| formula | symmetry | system | theory | remark | result |
|---|---|---|---|---|---|
| beta-tritin tetranitride | P63/m | - | r²SCAN | doubtful: it includes the strain energy of another functional's geometry | heat of formation 0.21 eV per atom |
| AlGaGd2O6 | Cm | - | GGA-PBEsol | - | maximum site-projected spin moment 6.778 μ_B |
| Ga2NP | Pm | +1% biaxial strain in the (100) plane | GGA-PBEsol | - | ΔE vs. the undeformed cell 2.264 meV per atom; ⟨σ_∥⟩ (tension positive) 2.376 GPa |
| V3Ca2NaO10 | P4/mmm | - | r²SCAN | - | heat of formation -2.70 eV per atom |